Simulation summary

AM05 gives monoclinic Zr2PtNiSi4 [Pm, No. 6] an average DOS within approximately ±0.2 eV of the Fermi level of 0.550 states/eV per atom.
vdW-DF2 gives trigonal H8TiN2F6 [P-3m1, No. 164] (pressurized to 2 GPa) a theoretical minimum direct band gap of 4.564 eV.
HSE06 gives orthorhombic Ti5Co [Cmmm, No. 65] an average DOS within approximately ±0.2 eV of the Fermi level of 0.766 states/eV per atom.
r²SCAN+D3(BJ) predicts that orthorhombic Cl [Cmce, No. 64] (pressurized to 6 GPa) has a frequency of the lowest Γ-point optical mode (negative values denote imaginary frequencies) of 74.35 cm⁻¹.
PET-OMat-S+D3(BJ) (machine-learned potential) gives trigonal In4Al2NAs5 [P3m1, No. 156] a shear modulus (VRH average) of 27.39 GPa, a Young's modulus E in the Hill approximation of 71.90 GPa, an elastic tensor component C11 of 98.74 GPa, an elastic tensor component C12 of 45.23 GPa, an elastic tensor component C13 of 39.19 GPa and an elastic tensor component C33 of 132.7 GPa.
PBEsol predicts that tetragonal HgCu4S5 [I-4, No. 82] has a reflectance at 589 nm of 58.49 %, an optical constant n at 589 nm of 0.389, an Im(ñ) at 589 nm of 1.348, an optical constant n at 193 nm of 1.883 and an Im(ñ) at 193 nm of 1.764.
HSE06 gives tetragonal CuSnBi2 [I-42d, No. 122] (remark: doubtful: it includes the strain energy of another functional's geometry) a formation energy of 0.19 eV per atom.
r2SCAN predicts that AuZn2 [Immm] has a volume per atom of 15.3 Å3/atom.